Calculated properties

[r²SCAN+D3(BJ)-ATM] monoclinic V2Ti2O7 in C2/m, (0 1 0)-oriented surface, 12.8 Å thick film: net magnetization = 0.36 μ_B/atom
[BEEF-vdW] Sc6IrCo5 in Cmmm, (010) surface, 13.1 Å film: net magnetization = 0.16 μ_B/atom